{"compound": "Ca3Mg3Ge2O2", "space_group": "Fmm2", "method": "rev-vdW-DF2", "remark": "doubtful: it includes the strain energy of another functional's geometry", "mixing energy relative to Ca₃GeO and Mg₃GeO in the Imma structure [meV per atom]": 10.55}
{"compound": "CaMg₅Ge₂O₂", "space_group": "Imm2, #44", "method": "MACE-MPA-0 (machine-learned potential)", "remark": "doubtful", "mixing energy relative to Ca₃GeO and Mg₃GeO in the Imma structure [meV per atom]": 24.24}